Simulation summary

When orthorhombic Mo2Sb3P2 (Pmm2, orthorhombic) is calculated with r2SCAN+rVV10, the atomic volume is 21 Å³/atom.